crystal; space group; system; method; remark; result
solid Os(C10H16)(cod) (C10H16 has SMILES C=C[CH-]CCC(C)=C([CH2-])C); -; molecular crystal, space group Pbca, 8 formula units per primitive cell, hypothetical packing copied from the Ru analogue; rev-vdW-DF2; -; "density 1.955 g/cm³; shortest lattice constant 8.791 Å; middle lattice constant 14.131 Å; longest lattice constant 23.781 Å"
t-phase ZrO2 (P42/nmc) doped with 3.12% Y (cation-site basis) and 1.56% H (anion-site basis); -; zero stress, one Zr31YO63H special quasirandom structure (SQS); r2SCAN+rVV10; -; "density 6.050 g/cm³; effective polar phonon frequency 213 cm-1"
tetragonal (P42/nmc) ZrO2:Sc with Sc at a cation-site fraction of 12.5% and compensating V_O at an O-site fraction of 3.12%; -; in-plane lattice fixed to the polar phase's (001) plane at -2% biaxial strain, most stable orientation of this phase, one Zr28Sc4O62 special quasirandom structure; r2SCAN+rVV10; -; "density 5.879 g/cm³; effective polar phonon frequency 247 cm-1"
NiSi; #62; randomly distributed Al_Si substitutional defects, defect-to-lattice-site ratio 12.0:100, corresponding to 24% of the silicon positions; PBEsol; a cell changed shape, which a film might not allow; "density 5.98 g/cm³; volume change from the perfect crystal with as many sites (uncertain by 0.5 points or more) 1.6 %"
Al2Ti; Cmmm; randomly placed Ti atoms on Al sites, 6.2 per 100 lattice sites, or 9% of the Al sites, begun with parallel moments; PBEsol; relaxed without spin; "density 3.72 g/cm³; volume change from the perfect crystal with as many sites (uncertain by 0.5 points or more) 1.2 %"
monoclinic (P21/c) ZrO2 with Na on 6.25% of the cation sites and compensating vacancies on 4.69% of the O sites; -; stress-free, one quasi-random Zr30Na2O61 cell; r2SCAN+rVV10; -; "density 5.531 g/cm³; effective polar phonon frequency 344 cm-1"
solid Ru(C8H10)(acac)2 (C8H10 has SMILES C1=CC2C=CC1CC2); -; molecular crystal, space group P21, 8 formula units per primitive cell; rev-vdW-DF2; -; "density 1.597 g/cm³; lattice constant along the unique axis 22.596 Å"
AlNi; #221; randomly distributed Ru_Ni substitutional defects, defect-to-lattice-site ratio 11.8:100, corresponding to 24% of the nickel positions; PBEsol; -; "density 6.55 g/cm³; volume change from the perfect crystal with as many sites (uncertain by 0.5 points or more) 3.9 %"
t-phase HfO2 (P42/nmc) with 12.5 cation % La filled layer by layer into adjacent cation planes stacked along [010] of the polar phase and compensating vacancies at 3.12% of the O positions; -; σ = 0, Hf28La4O62 supercell; r2SCAN+rVV10; the tetragonal cell is distorted, and is tetragonal only on average; "density 9.953 g/cm³; effective polar phonon frequency 249 cm-1"
Ir; Fm-3m; randomly placed Zn atoms on Ir sites, 12.0 per 100 lattice sites; PBEsol; -; "density 21.0 g/cm³; volume change from the perfect crystal with as many sites (uncertain by 0.5 points or more) -0.6 %"
solid Gd(C5HMe4)3 (C5HMe4 has SMILES Cc1c(C)c(C)[cH-]c1C); -; molecular solid, R-3, 2 f.u. per primitive cell, assumed isostructural with the yttrium analogue; rev-vdW-DF2; -; "density 1.532 g/cm³; lattice constant a 15.411 Å; lattice constant c 16.471 Å; lowest optical phonon wavenumber at Γ 33 cm-1"
solid Fe(C11H16O2)(CO)3 (C11H16O2 has SMILES CC(C)(C)C(=O)OC1=CC=CCC1); -; molecular crystal, space group P21/c, 4 formula units per primitive cell; rev-vdW-DF2; -; "density 1.513 g/cm³; lattice constant along the unique axis 6.344 Å"
IrAl; Pm-3m; randomly placed Mg atoms on Al sites, 25.0 per 100 lattice sites, or 50% of the Al sites; PBEsol; -; "density 13.0 g/cm³; volume change from the perfect crystal with as many sites (uncertain by 0.5 points or more) 4.0 %"
solid Cr(C8H11)2 (C8H11 has SMILES CC1(C)C=C[CH-]C=C1); -; P212121 molecular crystal, primitive cell of 4 formula units; rev-vdW-DF2; -; "density 1.296 g/cm³; shortest lattice constant 7.499 Å; middle lattice constant 9.137 Å; longest lattice constant 19.928 Å"
tetragonal P42/nmc HfO2 with Y and Mo substituting 12.5% and 6.25% of the cations, respectively; -; zero stress, one Hf26Y4Mo2O64 special quasirandom structure (SQS); r2SCAN+rVV10; the tetragonal cell is distorted, and is tetragonal only on average; "density 9.572 g/cm³; effective polar phonon frequency 256 cm-1"
copper dialuminide; No. 140; randomly placed Cl atoms on Al sites, 4% of Al sites, equivalent to 2.9 per 100 total lattice sites; PBEsol; many defects may have changed form on relaxing; "density 4.43 g/cm³; volume change from the perfect crystal with as many sites (uncertain by 0.5 points or more) 2.0 %"